DFT results

Q: What does hybrid DFT (HSE06) give for Cr2AsPS8 (Cm) (remark: doubtful: it includes the strain energy of another functional's geometry)?
A: The formation energy referenced to the C2/m phases of CrPS4 and CrAsS4 is 2.121 meV per atom.